Computed values

r2SCAN+U run on Na2Ba2V3F12 (R3) finished: calculated least direct gap = 2.54 eV
HSE06 run on SrCa(CO3)2 (R-3) finished: calculated least direct gap = 7.04 eV, density = 3.07 g/cm³, energy above competing phases = 12 meV/atom